Compound & Symmetry & Case & Method & Remark & Binding energy (positive for attraction) [eV] \\
\hline
Ru & P63/mmc & Mo-F pair (Mo on Ru's site and F off-centre on a vacant Ru site), 96-site supercell, 3.43 Å apart, on lattice sites 3.79 Å apart, sharing 2 host neighbours, F beside 3 Ru & PBEsol on rescaled r²SCAN geometries & the same calculation in r2SCAN missed its lab check on indium's pairs in Cu and Ag; may include binding to the vacancy beside F; the interaction reaches far, so further shells and periodic images may matter & -0.028 \\